DFT results

formula & symmetry & theory & result \\
\hline
Mg$_7$(HPO$_4$)$_4$(PO$_4$)$_2$ & P$\bar{1}$ & DFT (r2SCAN) & bulk modulus 106 GPa \\
C$_{10}$H$_{10}$N$_8$Ni & P$\bar{1}$ & r2SCAN+rVV10 & electrons per atom (filled shells, H 1s) 0.7; band centre from the valence band top (filled shells, H 1s) -6.84 eV \\